r2SCAN+rVV10 predicts that hexagonal 4H-BaZrO3 (fully relaxed, space group P31c) (remark: not checked against measurements; the 4H hexagonal cell's phonons weren't tested) has a mean distance between barium and its coordinating neighbours of 2.890 Å, an effective coordination number (ECoN) of Ba of 8.6, a mean distance between zirconium and its coordinating neighbours of 2.099 Å and an effective coordination number (ECoN) of Zr of 6.